First-principles data

When an O atom (bonded to 3 In and 1 Zn; 3.16 Å from the defect) at interstitial H (charge +1; as a hydroxyl; nearest metals Ga at 2.4 Å, In at 2.6 Å, In at 2.7 Å, In at 3.0 Å and Ga at 3.3 Å) in amorphous In-Ga-Zn oxide (In:Ga:Zn = 2:2:1) is calculated with HSE06 on r2SCAN geometries (remark: such values missed their lab check; a learned potential made the glass; includes a lasting rearrangement of the glass), the C_Q(¹⁷O) is -3.04 MHz.
We ran rev-vdW-DF2 on an ordered monolayer of the amine C12H27N (R-NH2 → RNH2*, R = dodecyl) on adsorbate-free anatase TiO$_2$(101) (3.45 molecules per nm², 2 per cell) (remark: this kind of calculation missed its lab check; such tilts were far too large) and found that its mean tilt angle θ of the tails relative to the surface normal is 51 deg.
When hydroxylated monoclinic HfO$_2$($\bar{1}$11) (2.3 terminal OH and 2.3 bridging OH per nm²) with adsorbed SiF$_2$ (coverage 0.76 per nm², intact) is calculated with HSE06-D3//r2SCAN+rVV10 (remark: not checked against measurements), the adsorption energy, negative when adsorption is favourable is -2.21 eV.
When an Cu vacancy in the (311) surface of fcc Cu (ideal cut) is calculated with r2SCAN meta-GGA (remark: not checked against measurements), the ΔE$_f$ (bulk reference) is 0.29 eV.